DFT results

When Pt8Pd3Au in C2/m, monoclinic is calculated with EAM (force field), the bulk modulus is 258 GPa.